Computed values

MnNbO3 (manganese niobium oxide) [#167] (AFM, alternating (0001) planes) was studied in DFT (PBEsol), where its net magnetic moment μ equals 0.0 μ_B/atom. Within WC+SOC, Mg6Rh2Pt [P-3m1] (+1% biaxial strain in the (0001) plane) is found to have a computed energy band gap of 0.0 eV.